Calculations on the (110) face of monoclinic Ag2GeTe3 (space group Cc, monoclinic) with r²SCAN+rVV10 yield an E_surf of 0.42 J m-2. Calculations on the (001) face of triclinic Ga2Nd2SrO7 (space group P1, triclinic) with r2SCAN yield an E_surf of 1.27 J m-2. With RPBE, we obtain for the (11-21) face of hexagonal CoCrP (space group P-62m, hexagonal) (remark: on the CrP side of (11−21), next to Co and Cr) an activation barrier Ea for dissociating gaseous N2 on the surface, calculated with the RPBE functional of 1.86 eV. With r2SCAN, we obtain for trigonal Ti2Hg4Te3S (space group P-3m1, trigonal) a ρ of 8.10 g/cm^3, a formation energy with respect to competing phases of 53 meV per atom, a cohesive energy of 2.67 eV atom⁻¹ and a density of states at the Fermi level of 0.30 per eV per atom. Calculations on Cd(NH3)2F2 (space group C2/m) with r²SCAN+D4 yield a cell volume per atom of 8.8 Å^3/atom. With r2SCAN, we obtain for hexagonal Zr3CeC2N2 (space group P63mc, hexagonal) a formation enthalpy of -1.39 eV atom⁻¹. With r²SCAN+rVV10, we obtain for trigonal Mo11Nb3P7S14 (space group P321, trigonal) a cell volume per atom of 17.4 Å^3/atom. Calculations on orthorhombic OsNiSr4O8 (space group Cmmm, orthorhombic) with r2SCAN yield a cell volume per atom of 13.6 Å^3/atom. Calculations on rhombohedral ScAg3Sb2S6 (space group R-3, rhombohedral) with HSEsol yield a formation enthalpy of -0.59 eV atom⁻¹. Calculations on Cs2RuRh3Sb4 (space group Cm) with r²SCAN+rVV10 yield a net spin moment of 0.00 Bohr magnetons per atom. Calculations on the (210) face of cubic double perovskite barium magnesium tungstate with r2SCAN yield an E_surf of 1.25 J m-2. With HSE06, we obtain for monoclinic Ta2Ba4K3Cs3O12 (space group C2/m, monoclinic) (wavelength: 589) a HSE06 refractive index at 589 nm of 1.90 and a birefringence Δn (λ = 589 nm, HSE06 bands) of 0.038. With TASK, we obtain for monoclinic MgZnAlO5B (space group P2/m, monoclinic) a calculated Eg^dir − Eg (TASK) of 0.56 eV. With r2SCAN, we obtain for rhombohedral Ni18Fe3Li2B6 (space group R-3m, rhombohedral) a cell volume per atom of 9.7 Å^3/atom. With r2SCAN, we obtain for ScInAl2O6 (space group Pmc21) a net spin moment of 0.00 Bohr magnetons per atom. Calculations on RbY3Te8 (space group P21/c) with HSE06 yield a calculated smallest valence-to-conduction band separation at the same k-point of 0.83 eV. With r²SCAN+U, scaled to measurement, we obtain for double perovskite WCaSr2O6 (space group P21/c, monoclinic) a Mn²⁺ luminescence energy from r2SCAN+U of 1.79 eV. With r²SCAN+U ΔSCF, scaled to measurement, we obtain for orthorhombic Lu2CaO4 (space group Pnma, orthorhombic) (site: Lu) an estimated lowest 4f→5d absorption energy of Ce³⁺ of 2.46 eV. With r2SCAN, we obtain for the (001) face of monoclinic TiSi8N12 (space group Pm, monoclinic) (remark: may be polar) an E_surf of 2.28 J m-2. Calculations on hexagonal Al5Zr8N4 (space group P63/m, hexagonal) with r2SCAN yield a compression modulus of 153 GPa. Calculations on orthorhombic Ag2GeTeS2 (space group Imm2, orthorhombic) with HSE06 yield a calculated smallest valence-to-conduction band separation at the same k-point of 0.98 eV and a calculated electronic band gap Eg with SOC included of 0.96 eV. Calculations on Co2BeSi (space group Fm-3m) with PBEsol yield a formation enthalpy of -0.67 eV atom⁻¹. Calculations on tetragonal TaHf (space group P4/nmm, tetragonal) with r2SCAN yield a net spin moment of 0.00 Bohr magnetons per atom. With r2SCAN, we obtain for Zr5TaC6 (space group C2/m) a net spin moment of 0.00 Bohr magnetons per atom.